Simulation summary

Task: estimate the r²SCAN result for LaCoBN [P4/nmm].
Answer: density ρ 7.245 g/cm³, mean nearest-neighbour (NN) spacing 1.909 Å, unit cell dimension a 3.721 Å, cell parameter along the c axis 7.373 Å and average nearest-neighbor distance at the 5-coordinate La site 2.620 Å

Task: estimate the r²SCAN result for AlBP2 [Pmn2_1] (+1.6% axial strain in the [001] direction).
Answer: unit cell dimension a 3.468 Å, lattice constant b 6.295 Å, cell parameter along the c axis 5.825 Å, density ρ 2.604 g/cm³, mean nearest-neighbour (NN) spacing 2.083 Å and shortest P–neighbor distance in the first coordination shell 1.975 Å

Q: What does r²SCAN give for Co2AgAl2 [Cm] (remark: doubtful)?
A: The atomic volume is 13.6 Å^3/atom.

Q: What does GGA-PBEsol give for SrMg4S3O2 [Cm]?
A: The atomic volume is 16.1 Å^3/atom.